Simulation summary

| formula | system | functional | remark | transition-state energy relative to the gas-phase reactant [eV] |
|---|---|---|---|---|
| surface reaction SiCl2_ads → SiCl_ads + Cl_ads on Rh(111) with 7.9 × 10¹⁴ cm⁻² of preadsorbed CO | surface cell area 1.01 nm² | r2SCAN+rVV10//rev-vdW-DF2 | the same calculation in rev-vdW-DF2 missed its lab check on clean surfaces' barriers; any barrier to entering the layer is left out; the slab's lower magnetic state isn't used | -3.10 |
| decomposition of CH3OH* to CH2OH* + H* over Mo(110) in the presence of coadsorbed cyclopentadienyl (Cp) at 2.3 nm⁻² | surface cell area 1.75 nm² | rev-vdW-DF2 | this method missed its lab check on clean surfaces' barriers; any barrier to entering the layer is left out | 0.00 |